compound & system & functional & remark & Rice-Wang change in the work of separation per solute atom (negative if embrittling) (solute at its most stable site on either fracture surface) [eV] & change in the work of separation per area (solute at its most stable site on either fracture surface) [J/m²] \\
\hline
Cl at the (11-24)[1-100] symmetric tilt grain boundary in hcp Ru & one solute atom per 0.65 nm² & r2SCAN & only its sign was checked against measurements; the host has moments that may be an artifact & -4.82 & -1.20 \\